{"formula": "(1̄11)-oriented monoclinic HfO₂ after surface hydroxylation (2.3 × 10¹⁴ terminal and 2.3 × 10¹⁴ bridging OH groups/cm²)", "case": "surface Hf atom (bonded to 7 O; 1.6 Å below the adsorbate-free surface's top heavy atom) beside intact adsorbed aniline, adsorbate coverage of 0.76 per nm²", "xc": "r2SCAN ΔSCF on r2SCAN+rVV10 geometries", "remark": "its lab check passed, but had no case like this; its calibration, in a metal, may not carry over; less sure for a transition metal in a compound", "Hf 4f7/2 XPS binding energy referred to the vacuum level of the surface before adsorption and calibrated to a single measured peak [eV]": 21.63}